Computed values

Within DFT-r2SCAN, Hf3Zr3GeSi2 in P-62m (+1.5% biaxial strain in the (11-20) plane) is found to have a DOS near EF (about ±0.2 eV) of 0.525 states/eV per atom, a strain energy of 6.740 meV/atom and an average in-plane normal stress (+ tensile, − compressive) of 3.469 GPa. SnAg2BeS4 in I-42m, tetragonal was studied in r²SCAN0, where its computed energy gap equals 2.53 eV. Co2Ti3ZrGe2 in Pm, monoclinic was studied in DFT-PBEsol, where its computed energy gap equals 0.00 eV. Within PBEsol+DMFT, CoFe6Si in P4/mmm, tetragonal ((110)-plane biaxial strain: +1%) is found to have a computed energy gap of 0.00 eV. CuMg2 in P4/mmm, tetragonal was studied in rSCAN (remark: doubtful: it includes the strain energy of another functional's geometry), where its ΔE (vs. P-3m1 phase) equals -84.71 meV/atom. LaTaN2O in Fmmm (-3% uniaxial strain along [100]) was studied in SevenNet-l3i5 (machine-learned potential), where its V/N equals 13.1 Å3/atom. SnCoPd2 in F-43m, cubic was studied in RPA@PBEsol (remark: doubtful: it includes the strain energy of another functional's geometry), where its heat of formation equals -0.25 eV atom⁻¹. Pb2CdBr6 in R-3m, rhombohedral was studied in DFT-r2SCAN, where its reciprocal of the direction-averaged inverse hole effective mass equals 1.219 m_e.